Simulation summary

formula, symmetry, system, theory, theoretical band gap by G0W0 to which the spectrum is moved [eV]
BaSi6ON8, "Pnnm, No. 58", "gap: G0W0, wavelength: 589, thickness: 500", G0W0@r2SCAN, 5.66
Ba2AlH7, C2/c, "gap: G0W0, wavelength: 589, thickness: 500", G0W0@r2SCAN, 5.06
Mg2SnO4, "P4122, No. 91", "gap: G0W0, wavelength: 589, thickness: 500", G0W0@r2SCAN, 5.79
Rb2Sn2O3, "I213, No. 199", "gap: G0W0, wavelength: 450, thickness: 500", G0W0@r2SCAN, 2.81
K4SeS2, "R-3m, No. 166", "gap: G0W0, wavelength: 589, thickness: 500", G0W0@r2SCAN, 3.56